Calculated properties

We ran PET-OMat-S (machine-learned potential) on InAl4AsSb4 (I-4) (at 1 GPa) and found that its elastic constant C44 is 35.65 GPa, its Poisson's ratio (Hill average) is 0.285, its longitudinal speed of sound in a polycrystal is 4.487 km/s, its transverse speed of sound in a polycrystal is 2.462 km/s and its elastic Debye temperature is 265.3 K.